First-principles data

Ba2ZrTiO6 (Fm-3m) by SevenNet-l3i5+D3(BJ) (machine-learned potential) => E − E(P4/mmm) -14.63 meV/atom
ordered PbZr0.5Ti0.5O3 (P4/mmm, no. 123), started as Cmmm by r2SCAN meta-GGA => E − E(P4/mmm) 0.00 meV/atom
ordered Al0.5In0.5 (R-3m, no. 166) by r2SCAN meta-GGA (remark: doubtful) => E − E(P4/mmm) 15.80 meV/atom
ordered SrZr0.5Ti0.5O3 (P4mm, no. 99) by DFT (PBEsol) => E − E(P4/mmm) -4.39 meV/atom